Simulation summary

Within r2SCAN+rVV10, antimony (0001) deposited on aluminum nitride (11-20) (remark: this method failed a lab check: work of separation) is found to have an ideal work of separation (W_sep) of 0.600 J m⁻².
praseodymium oxytelluride (101) on top of hexagonal molybdenum ditelluride (0001) was studied in r2SCAN+rVV10 with HSE06 band edges (remark: 4f levels left out), where its hole barrier from the film into the substrate equals 0.716 eV and its electron barrier from the substrate into the film equals 1.75 eV.
nickel germanide (001) deposited on aluminum nitride (11-20) was studied in r2SCAN+rVV10, where its shortest distance across the interface equals 1.94 angstrom and its interface dipole (ID) equals 0.601 eV.
a platinum monogermanide contact to SiGe (110) was studied in DFT-r2SCAN, where its interfacial energy σ equals 0.379 J m⁻².
rhenium (0001) on top of C-ended ditungsten carbide (110) was studied in r2SCAN+rVV10, where its separation work equals 4.24 J m⁻², its work of adhesion (limited to the metal's work of cohesion) equals 4.24 J m⁻², its wetting angle θ equals 71.1 deg and its separation between the metal and substrate slabs equals 1.60 angstrom.
Within r2SCAN+rVV10, sodium lutetium sulfide (0001) deposited on RbDyO2 (10-14) is found to have an ideal work of separation (W_sep) of 0.705 J m⁻², a shortest distance across the interface of 2.17 angstrom and an interface dipole (ID) of -0.638 eV.
Within DFT-r2SCAN, zinc-blende magnesium sulfide is found to have a shear elastic modulus of 21 GPa and an elastic modulus of 57 GPa.
Within r2SCAN+rVV10, gold (100) deposited on barium oxide (100) (remark: this method failed a lab check: work of separation) is found to have an ideal work of separation (W_sep) of 0.754 J m⁻².